With r2SCAN, we obtain for Mg2MnFe3 (#194) a rigidity modulus of 54 GPa and a Young's modulus (Y) of 133 GPa.
Calculations on Lu3S4 (Cmmm) with r2SCAN yield a rigidity modulus of 52 GPa and a Young's modulus (Y) of 127 GPa.
With r2SCAN, we obtain for LaCuS2 (#14) a rigidity modulus of 39 GPa and a Young's modulus (Y) of 99 GPa.
With r2SCAN, we obtain for SnSe2 (#43) a rigidity modulus of 7 GPa and a Young's modulus (Y) of 17 GPa.